First-principles data

With transition-state theory on optB88-vdW//r²SCAN+rVV10, we obtain for the reaction O-H* + HfCl4 → O-HfCl3* + HCl at a full inhibitor layer of dichlorodimethylsilane (bound by SiMe2Cl2 + H* → SiC2H6Cl* + HCl; 2.8 per nm²), less one molecule per cell, on a-SiO2 slab with 4.1 surface OH per nm² (1.45 nm² cell, gas at 10 Pa) (remark: not checked against measurements; one patch of a glass that a learned potential made; the slab has a lower form; with estimated vibrations) an Arrhenius Ea of the reaction from the adsorbed state at 250 °C of 0.65 eV, a log10 k_fwd (k_fwd in s⁻¹, adsorbed reactant) at 250 °C of 6.8, a log10 of the rate constant of the reverse reaction in s⁻¹ at 250 °C of 11.6 and a base-10 logarithm of the reactive sticking coefficient, 250 °C of -1.6.
With transition-state theory on HSE06-D3(BJ)//r²SCAN+rVV10, we obtain for the reaction N-H* + SiMe2(NMe2)2 → N-SiMe2(NMe2)* + HNMe2 (SiMe2(NMe2)2 = bis(dimethylamino)dimethylsilane) on non-crystalline Si3N4 with 4.3 surface NH2 and 4.3 surface NH per square nanometer (1.16 nm² cell, gas at 10 Pa) (remark: r2SCAN+rVV10 missed its lab check on sticking probabilities; its edge-sharing tetrahedra may be unusually reactive; one patch of a glass that a learned potential made; the slab has a lower form) an Arrhenius Ea of the reaction from the adsorbed state at 250 °C of 1.42 eV, a log10 k_fwd (k_fwd in s⁻¹, adsorbed reactant) at 250 °C of -2.4, a log10 of the rate constant of the reverse reaction in s⁻¹ at 250 °C of -5.4 and a base-10 logarithm of the reactive sticking coefficient, 250 °C of -13.8.